Zr3Ti3BSb2 in P-62m by DFT (r2SCAN) -> G 86 GPa, E 212 GPa
Tl4SiCS6 in P-1 by r2SCAN+rVV10 -> total magnetic moment per atom 0.00 μ_B/atom